Computed values

Sn at the Σ5 (310)[001] symmetric tilt grain boundary in bcc Mo, substituting for Mo, 1.27 solute atoms per nm² by r²SCAN => nearest-neighbour Sn–Mo spacing (minimum) 2.72 angstrom, Bader-analysis charge state of the tin solute (negative = electrons gained) -0.22 e, increase in normal expansion over the pure, solute-free grain boundary 0.06 angstrom